Simulation summary

compound	symmetry	method	remark	enthalpy of formation [eV/atom]
B2NP	Pmn21	r2SCAN meta-GGA	-	-0.4
CaCu2Ag2	I4/mmm	DFT (PBEsol)	-	0.0
CoZn6MnN2	I4/mmm	PET-OMat-S (machine-learned potential)	-	0.2
Ga4BSb5	I-4	vdW-DF3-opt1	-	0.0
Ga5In3As8	P3m1	r2SCAN meta-GGA	-	-0.4
Ti2TaSiC4	P3m1	WC	-	-0.1
InZnCaBa	F-43m	HSE06 hybrid DFT	doubtful: it includes the strain energy of another functional's geometry	-0.3
Sc2GeTe	P63/mmc	DFT-LDA	-	-1.1